compound & symmetry & system & theory & result \\
\hline
tetragonal NiTa$_{2}$O$_{6}$ & P4$_{2}$/mnm & neutral Va$_{\mathrm{Ni}}$, in the nickel-rich limit & DFT (r2SCAN) & defect formation energy 4.36 eV \\
Nb5Se4 & I4/m & (110) surface & BEEF-vdW, on RPBE's structures & H adsorption energy (BEEF-vdW) 0.24 eV; N adsorption energy (BEEF-vdW) 0.16 eV; ΔE_H* − ΔE_N* from BEEF-vdW 0.08 eV \\
tetragonal MgCdSn$_{2}$P$_{4}$ & I$\bar{4}$ & - & DFT (r2SCAN) & net spin moment 0.00 μB/atom \\
hexagonal ZrTi$_{2}$(10$\bar{1}$2) surface & P6/mmm & - & DFT (r2SCAN) & specific surface energy 1.92 J m⁻² \\